Computed values

## strontium titanium trioxide (SrTiO$_3$) (R3m, rhombohedral), +0.75% biaxial strain in the (11-20) plane
DFT-PBEsol results
calculated smallest direct gap: 2.672 eV
expt.: unstrained SrTiO3 (cubic perovskite): smallest direct gap 3.75 eV (Γ-Γ)

## SnPtSe$_4$, 2D sheet, +1.2% biaxial strain in its plane
DFT-PBE results
calculated smallest direct gap: 1.247 eV

## WMoO$_6$ (P2$_1$/m, monoclinic)
HSE06@PBE results
calculated smallest direct gap: 3.530 eV

## SnSi$_7$ (Pm, monoclinic), -1.5% biaxial strain in the (001) plane, other dimensions held
DFT-PBE results
remark: doubtful: the gap is so narrow that the bands may be crossed or inverted
calculated smallest direct gap: 0.193 eV

## In$_2$AlAs$_3$ (I-4m2, tetragonal)
PBE+SOC results
calculated smallest direct gap: 0.236 eV

## ZrNF (F-43m)
GW (G0W0 from PBE) results
calculated smallest direct gap: 5.018 eV

## TaNbO5 (Pm)
HSE06@PBE results
calculated smallest direct gap: 4.277 eV

## HfSiC$_2$ (P3m1, trigonal)
DFT-r2SCAN results
calculated smallest direct gap: 1.256 eV

## cubic barium metatitanate
DFT-HSE06 results
calculated smallest direct gap: 3.148 eV
expt.: band gap 3.41 eV (thermal gap from high-temperature equilibrium conductivity (above 600 C), conductivity minimum vs PO2)

## Sc$_2$InAlN$_4$ (P4/mmm, tetragonal)
GW (G0W0 from PBEsol) results
calculated smallest direct gap: 1.918 eV

## Li$_2$ClI (Amm2, orthorhombic), on the lattice of In2ClI
DFT (LDA) results
calculated smallest direct gap: 3.109 eV

## YGa$_2$AlN$_4$ (Cm, monoclinic)
HSE06@PBE results
calculated smallest direct gap: 3.054 eV